ωB97X-D3(BJ) predicts that gaseous AlMe2(AsH3)⁻ (singlet, in loosely held pieces, anion of: (arsine)dimethylaluminium) has a Hirshfeld charge on the Al atom of -0.07 e.